Q: What does rev-vdW-DF2 give for Ir_Ti in γ-TiAl(110) (Al termination, site depth 1.3 Å) (indices of the four-atom cell)?
A: The height of Ir above the clean surface's top atoms is -1.40 Å, the displacement of Ir from the lattice site is 0.09 Å, the distance from Ir to the nearest Ti is 2.66 Å, the distance from Ir to the nearest Al is 2.68 Å, the Bader charge of Ir is -3.05 e and the largest displacement of a host atom is 0.16 Å.

Q: What does rev-vdW-DF2 give for Ir_Si in IrSi(011) (Si termination, depth 1.5 Å) (axes b < a < c) (remark: a whole plane shifted sideways, so it may depend on the slab's size)?
A: The height of Ir above the clean surface's top atoms is -1.52 Å, the displacement of Ir from the lattice site is 0.41 Å, the distance from Ir to the nearest Si is 2.40 Å, the distance from Ir to the nearest Ir is 2.54 Å, the Bader charge of Ir is -0.32 e and the largest displacement of a host atom is 0.58 Å.

Task: estimate the rev-vdW-DF2 result for Ir in place of one Si atom 5.1 Å below the Si-terminated C49-TiSi2(021) surface (axes a < c < b) (remark: the real surface would probably be partly covered by its own adatoms).
Answer: height of Ir above the clean surface's top atoms -5.25 Å, displacement of Ir from the lattice site 0.36 Å, distance from Ir to the nearest Si 2.49 Å, distance from Ir to the nearest Ti 2.58 Å, Bader charge of Ir -1.42 e and largest displacement of a host atom 0.22 Å